rhombohedral lithium yttrium sulfide (LiYS₂) (R3̄m, rhombohedral) by DFT-HSE06 → formation energy from the elements -2.1 eV atom⁻¹
orthorhombic tungsten rhenium carbide (W₂Re₄C₃) (Pbcn, orthorhombic) by DFT-r2SCAN → K0 358 GPa
Pt4ZnGa2Ge (P1) by DFT-r2SCAN → total magnetic moment per atom 0.0 Bohr magnetons per atom
tetragonal BaAuTeF (P4/nmm, tetragonal) by r2SCAN+rVV10 → total magnetic moment per atom 0.0 Bohr magnetons per atom